Simulation summary

We ran r2SCAN on sulfur at the oxygen position in bixbyite In2O3 [Ia-3] (total magnetization (μB): 1 for q = +1, 0 for q = 0) (remark: one charge is never the lowest (negative U); the host also self-traps holes; such energies were too low in their lab check) and found that its vertical excitation energy from the VBM to the defect level, initial charge state +1 is 1.45 eV. When the HF + cyclo-(NHSiH2NHSiH2) → NH2SiH2NHSiH2F transition state (gas phase) (singlet path; second reactant: a molecular model of a silazane ring of two Si; surface modeled: silicon nitride) is calculated with ωB97X-D3(BJ), the magnitude of ν_imag is 754 cm-1 and the net charge of the first reactant fragment from Hirshfeld population analysis is -0.11 e. We ran r2SCAN on r2SCAN+rVV10 geometries on an isolated slab of 12 cation layers cleaved from bulk α-Al2O3 (corundum, R-3c) along the (10-10) plane (indexed with a = 4.8 Å, b = 4.8 Å, c = 13.0 Å, coverage of 3 HF per 62 Å² on each surface) (remark: not checked against measurements; sensitive to the arrangement of H) and found that its absolute difference in E_vac between the top and bottom surfaces is 0.00 eV. We ran HSE06 on r2SCAN geometries on an O atom (bonded to 4 Zn; to 3 Zn without the defect; 3.35 Å from the defect) at interstitial H (charge -1; as a hydroxyl; nearest metals Zn at 2.5 Å, Ga at 2.5 Å, In at 2.6 Å, Zn at 2.6 Å and Zn at 2.9 Å) in amorphous phase of In-Ga-Zn-O with 1:3:6 cation stoichiometry (remark: such values missed their lab check; a learned potential made the glass; metals trap two of the electrons, and in HSE06 such forms are almost never as stable as charge +1; includes a lasting rearrangement of the glass) and found that its nuclear quadrupole coupling constant C_Q of ¹⁷O is -1.87 MHz. We ran scalar-relativistic r2SCAN on an isolated pair of neutral I and Os atoms (lowest electronic state found, classical scattering by the repulsive part of the potential, by centre-of-mass energy) (remark: not checked against measurements) and found that its momentum transfer cross-section σ_mt at a collision energy of 100 eV is 5.77 Å², its momentum transfer cross-section σ_mt at a collision energy of 300 eV is 3.80 Å², its momentum transfer cross-section σ_mt at a collision energy of 1000 eV is 2.19 Å² and its momentum transfer cross-section σ_mt at a collision energy of 3000 eV is 1.23 Å². We ran ωB97M-V without VV10//ωB97X-D3(BJ) on gaseous ScCl2Br (name: bromodichloroscandium) (remark: not checked against measurements) and found that its isotropic static electronic polarizability is 12.4 Å^3. When γ-ZrH [P42/mmc] (r2SCAN structure) is calculated with LAK, the (ρ₀λ)_a, constant mean free path is 23.4 ×10⁻¹⁶ Ω m², the ρ₀λ product along c (constant mean free path approximation) is 8.63 ×10⁻¹⁶ Ω m² and the resistivity scaling figure of merit ρλ (constant-λ approximation, from orientation-averaged σ) is 14.9 ×10⁻¹⁶ Ω m². When the reaction MoF* → Mo* + F* on Si-terminated tetragonal MoSi2(112) precovered with 12.1 F per nm² (A = 1.24 nm²) is calculated with rev-vdW-DF2 (remark: this method missed its lab check on clean surfaces' barriers; the barrier may be too high, as the path starts above the reactants' lowest state; the surface itself rearranges; the layer rearranges into a higher form than its reference, and a lower one may exist; may include a further rebuilding of the surface), the transition-state energy relative to that on the clean surface, both referenced to the gas phase is 2.78 eV. When the first transition state in the aqueous cleavage of the Si-Si bond of Si(AsH2)(SiH3)(OH)-SiH3 (a cluster model of silicon with arsenic) by OH⁻ (3 further explicit waters, etchant at 1 mol/L, associative path; at this point: Si-O forms) is calculated with B3LYP-D4/C-PCM, the r(Si–Si_leaving) is 2.340 Å, the magnitude of the imaginary frequency ν‡ is 86 cm-1, the incipient Si–O bond length is 2.526 Å and the ∠(incoming group···central atom–leaving group) is 74 degrees. We ran HSE06 (partly with r2SCAN force constants) + T-matrix and Boltzmann transport on the fluorine interstitial in c-BN (charge state +1, free-carrier scattering neglected, defect concentration 1 × 10²⁰ cm⁻³, T = 300 K, RTA) (remark: the same calculation in r2SCAN missed its lab check on dopants that give free carriers; the defect's scattering is probably a little low; from a small supercell, whose images affect the defect strongly) and found that its phonon frequency at 50% cumulative lattice thermal conductivity is 8.0 THz and its mean free path below which phonons carry 50% of the heat is 330 nm. When BCl2(a) → BCl(a) + Cl(a) on the Ni(111) facet is calculated with harmonic transition-state theory on RPBE//rev-vdW-DF2, the 200 °C forward rate constant, log10(k/s⁻¹) is 11.2, the 300 °C forward rate constant, log10(k/s⁻¹) is 11.4, the 400 °C forward rate constant, log10(k/s⁻¹) is 11.5 and the log10 of the site-normalized backward rate constant in s⁻¹ at unit coverages, 300 °C is 3.9. When O vacancy near the amorphous HfO2/amorphous InGaZnO4 interface (1.1 Å into the amorphous HfO2 from interface 1, total charge 0, reaction: the O vacancy + H2 → 2 H on its cations) is calculated with r2SCAN (remark: one path at one site in one model; may include a change elsewhere in the stack; not checked against measurements), the E_FS − E(site⁰) − E(H2, gas) is -1.64 eV.